DFT results

PBEsol run on Ag4OS in P-43m finished: lowest optical phonon at the zone centre (negative if imaginary) = 17.98 cm⁻¹